a-SiO2 (4.1 OH/nm²), reaction O-H* + MoO2Cl2 → O-MoO2Cl* + HCl at a full inhibitor layer of trimethoxy(phenyl)silane (bound by SiPh(OMe)3 + H* → SiC8H11O2* + CH4O; 2.1 per nm²), 1.45 nm² cell by r²SCAN+rVV10 (remark: one patch of a glass that a learned potential made; the slab has a lower form) => partial charge of the reacting O atom at the transition state from Bader analysis -1.42 e, partial charge of the reacting H atom at the transition state from Bader analysis 0.49 e, partial charge of the reacting Mo atom at the transition state from Bader analysis 2.61 e, partial charge of the reacting Cl atom at the transition state from Bader analysis -0.53 e